Calculated properties

PrLuTeO₆ (I4, #79); r2SCAN0; enthalpy of formation -2.56 eV atom⁻¹
ScWC2 (R-3m); r²SCAN; ω_log (r2SCAN) 13.1 meV; r2SCAN London penetration depth λ_L in the clean limit 60 nm; r2SCAN superconducting coherence length in the clean limit 14 nm; Fermi-surface variation of the superconducting energy gap Δ calculated with r2SCAN 40 %; electron–phonon coupling constant times mean square phonon energy in r2SCAN 1680 meV²; depairing current density J_d of the defect-free crystal 199 MA/cm²
NbBeSi (P6₃/mmc, #194), spin-orbit: if heavy; anisotropic Eliashberg theory in r2SCAN; anisotropic Eliashberg T_c (r2SCAN, with any spin-orbit correction) 0.7 K
NaGaSe₂ (I4/mcm, #140); r2SCAN+rVV10; theoretical band gap 2.06 eV
KBa₃O₂ (Pmmn, #59), (101) surface plane; r²SCAN; E_vac − E_F 2.21 eV
Ca₂Ag₆B (Fm3̄m, #225); GGA-PBEsol; atomic volume 18.3 Å3/atom
CsBa₂GeO₄F (I4/mcm, #140); r2SCAN, of the electrons alone, at long wavelengths; birefringence Δn 0.037; optical refractive index 1.806
YSc₂Zr₂N₅ (C2/m, #12), (201) surface plane; r²SCAN; E_surf 1.80 J/m2